DFT results

The band of the skeletal bend at N bonded to two C, Hf and N (mixed with the skeletal bend at Hf bonded to two Cl, two N and two O; 2 modes per cell) at the reacting site after the step O-HfCl3* + Me2NNH2 → O-HfCl2(NHNMe2)* + HCl (earlier: HfCl4 binds at O-H and loses Cl as HCl) on α-cristobalite SiO2(101) with 4.9 single silanols per nm² (1.6 nm² cell) was studied in PBEsol (remark: not checked against measurements; the product may have lower forms), where its infrared intensity (per cell, field normal to the surface) equals 15 km/mol.
Within rev-vdW-DF2, the band of the twist of NH2 bonded to Hf and Si (mixed with the wag of NH2 bonded to Hf and Si; the higher in wavenumber of 2 such; one mode per cell) at the reacting site after the step N-HfCl2(NH2)* + NH3 → N-HfCl(NH2)2* + HCl (earlier: HfCl4 binds at N-H and loses Cl as HCl, then NH3 replaces the grafted group's Cl with NH2, releasing HCl) on (0001) face of beta-Si3N4 carrying 6.0 NH2 sites and 6.0 NH sites per nm² (cell area 1.5 nm²) (remark: not checked against measurements; the product may have lower forms) is found to have an infrared intensity (per cell, field normal to the surface) of 4.4 km/mol.
Within r2SCAN+rVV10, the band of the symmetric Ru-C stretch of C bonded to two C and three Ru (mixed with the Ru-C stretch of CH bonded to two C and Ru; one mode per cell) at the reacting site after the step C5H5* → C5H4* + H* (earlier: Cp is adsorbed alone) on bare ruthenium (0001) substrate (cell area 1.0 nm²) (remark: not checked against measurements; the product may have lower forms) is found to have an infrared intensity (per cell, field normal to the surface) of 2.3 km/mol.
Within rev-vdW-DF2, the band of the antisymmetric Mo-O stretch of O bonded to Mo and Y (2 modes per cell) at the reacting site after the step O-H* + MoO2Cl2 → O-MoO2Cl* + HCl on bixbyite Y2O3(111) hydroxylated to 3.1 bridging OH groups per nm² (cell area 1.9 nm²) (remark: not checked against measurements; the product may have lower forms) is found to have an infrared intensity (per cell, field normal to the surface) of 6.6 km/mol.